Simulation summary

wurtzite AlN (P6₃mc), C-Ge pair (C_N–Ge_Al), in the q = -2 charge state; r²SCAN (remark: such values missed their lab check, which had only other elements); initial-state Al 2p binding-energy shift from the perfect crystal (mean over 3 atoms 2.5 Å from the defect's centre): -1.22 eV; initial-state Al 2p binding-energy shift from the perfect crystal (one atom 3.2 Å from the defect's centre): -0.82 eV; initial-state Al 2p binding-energy shift from the perfect crystal (mean over 2 atoms 3.6 Å from the defect's centre): -0.95 eV; initial-state Al 2p binding-energy shift from the perfect crystal (mean over 2 atoms 3.7 Å from the defect's centre): -0.80 eV